DFT results

MgBe2Se3 (Cc), S substituting for Se (next to 3 Be and 1 Mg), 2.78% S
functional: DFT-HSE06
⟨d_NN⟩ (dopant site, 4-fold coordination): 2.245 Å